Crystal  System  Functional  Remark  Interatomic distance from the attacked Ta center to the leaving-group N [Å]  Internuclear distance r between the attacked tantalum and the nitrogen of the attacking molecule [Å]  Separation of the migrating hydrogen from the molecule-derived nitrogen [Å]  Distance between the leaving-group nitrogen and the transferring hydrogen [Å]
amorphous phase of Ta3N5  reaction Ta-N + NH3 → Ta-NH2 + H-N of one molecule with one Ta-N bond, at one 2.2 Å bond picked for a low transition state and for a low product, with the attacked Ta bonded to 6 N, and the leaving N to 3 Ta at angles of 94° and 172° to the bond, in the product  r2SCAN+rVV10  a learned potential made the glass; other bonds change too; the attacked bond doesn't fully break  2.29  2.17  3.68  1.03